Crystal  Symmetry  System  Method  Result
La4PtTe3  Cmmm  -  DFT-HSE06  formation energy from the elements -1.7 eV atom⁻¹
W56Mo8O  Cm  no spin  DFT-r2SCAN  ρ<sub>calc</sub> 17.95 g cm⁻³; cohesion energy 7.59 eV atom⁻¹; electronic density of states at the Fermi level N(E<sub>F</sub>) 0.389 per eV per atom
Cd<sub>2</sub>Ir<sub>2</sub>O<sub>7</sub>(331)  Fd-3m  -  r2SCAN+rVV10  surface energy σ 1.7 J/m^2
N<sub>3</sub>Y<sub>2</sub>Zr<sub>2</sub>  Cm  -  DFT-r2SCAN  ρ<sub>calc</sub> 6.23 g cm⁻³; decomposition energy ΔE<sub>d</sub> (compound minus competing phases) 64 meV/atom; cohesion energy 6.51 eV atom⁻¹; electronic density of states at the Fermi level N(E<sub>F</sub>) 0.34 per eV per atom